{"formula": "InGaSe2", "case": "sheet", "xc": "PBE0@PBE", "remark": "doubtful", "ionization potential (IP) [eV]": 6.87}
{"formula": "WMo3S8", "case": "freestanding sheet", "xc": "r2SCAN", "ionization potential (IP) [eV]": 6.04}
{"formula": "aluminum monoselenide (AlSe)", "case": "freestanding sheet, uniaxially strained by -0.75% along a shortest lattice vector", "xc": "LDA", "ionization potential (IP) [eV]": 5.20}
{"formula": "As6SSe4Te4", "case": "freestanding sheet, in the unit cell of Sb6SSe4Te4", "xc": "LAK", "remark": "doubtful: a control may not isolate what it is meant to, or may not be quite as described", "ionization potential (IP) [eV]": 5.56}
{"formula": "SnBiSbTe4", "case": "sheet, +3% uniaxial strain in its plane, at right angles to a shortest lattice vector", "xc": "PBEsol", "ionization potential (IP) [eV]": 5.15}
{"formula": "ZrS2", "case": "sheet", "xc": "HSE06", "ionization potential (IP) [eV]": 7.05}
{"formula": "ScBiSb2Te6", "case": "freestanding sheet", "xc": "PBE", "remark": "doubtful", "ionization potential (IP) [eV]": 4.79}
{"formula": "GeBiSbTe4", "case": "freestanding sheet", "xc": "MS2", "remark": "doubtful", "ionization potential (IP) [eV]": 4.80}
{"formula": "Zr3S5Se", "case": "freestanding sheet", "xc": "optB88-vdW", "remark": "doubtful", "ionization potential (IP) [eV]": 6.26}
{"formula": "InS", "case": "sheet, +1% biaxial strain in its plane", "xc": "PBE", "ionization potential (IP) [eV]": 5.75}
{"formula": "tungsten dioxide (WO2)", "case": "freestanding sheet", "xc": "PBEsol", "ionization potential (IP) [eV]": 6.34}
{"formula": "B2PN", "case": "freestanding sheet, uniaxially strained by -0.8% along a shortest lattice vector", "xc": "LAK", "ionization potential (IP) [eV]": 4.92}
{"formula": "tin telluride (SnTe)", "case": "freestanding sheet, uniaxial strain ε_yy = +0.75%, y in-plane and ⊥ shortest lattice vector", "xc": "HSE06@PBE", "remark": "doubtful: the k-points may have missed a band edge, or a crossing of bands", "ionization potential (IP) [eV]": 4.03}
{"formula": "WSSe", "case": "freestanding sheet, +2% in-plane biaxial strain", "xc": "SCAN", "remark": "doubtful", "ionization potential (IP) [eV]": 5.92}
{"formula": "SnSSe", "case": "sheet, +3% biaxial strain in its plane", "xc": "r2SCAN+D3(BJ)", "remark": "doubtful", "ionization potential (IP) [eV]": 6.67}
{"formula": "Sn2SSe", "case": "freestanding sheet, uniaxial strain ε_yy = +3.2%, y in-plane and ⊥ shortest lattice vector", "xc": "HSE06@PBE", "ionization potential (IP) [eV]": 4.69}